DFT results

We ran LDA on a (100)-oriented surface of CsPbBr3 in No. 63 (film 4.5 angstroms in thickness) (remark: doubtful: it includes the strain energy of another functional's geometry) and found that its surface formation energy is 0.19 J/m2. When a (110)-oriented surface of PtPd5Ag4 in No. 123 (film 5.9 angstroms in thickness) is calculated with HSE06 (remark: doubtful: it includes the strain energy of another functional's geometry), the surface formation energy is 1.25 J/m2. When the (101) surface of W2B in I4/mcm (7.2 Å film) is calculated with r2SCAN, the surface formation energy is 3.47 J/m2. When a (10-10)-oriented surface of SrCa2MgAu4 in No. 166 (film 5.7 angstroms in thickness) is calculated with PBEsol, the surface formation energy is 0.74 J/m2. When a (100)-oriented surface of AgCuAl in No. 107 (film 4.7 angstroms in thickness) is calculated with MACE-MPA-0 (machine-learned potential), the surface formation energy is 1.19 J/m2. When the (10-10) surface of Ga5AlN3As3 in P31m (16.0 Å film) is calculated with HSE06 (remark: doubtful: it includes the strain energy of another functional's geometry), the surface formation energy is -0.38 J/m2. When a (10-10)-oriented surface of HfMoSi in No. 189 (film 12.1 angstroms in thickness) is calculated with HSE06 (remark: doubtful: it includes the strain energy of another functional's geometry), the surface formation energy is 2.49 J/m2. When a (11-20)-oriented surface of Nb4InB2P in No. 187 (film 8.2 angstroms in thickness) is calculated with SG4 (remark: doubtful: it includes the strain energy of another functional's geometry), the surface formation energy is 2.97 J/m2. When the (11-20) surface of Y2N in R-3m (8.7 Å film) is calculated with PBEsol, the surface formation energy is 1.42 J/m2. When a (010)-oriented surface of Ti3Mo2Pt in No. 65 (film 13.2 angstroms in thickness) is calculated with MACE-MPA-0 (machine-learned potential), the surface formation energy is 1.95 J/m2. When the (100) surface of Sc2ZrO in Cmmm (7.2 Å film) is calculated with PBEsol, the surface formation energy is 1.36 J/m2. We ran HSE06 on the (100) surface of Mg3MnO4 in I4/mmm (10.6 Å film) (remark: not the ground state) and found that its surface formation energy is 0.84 J/m2.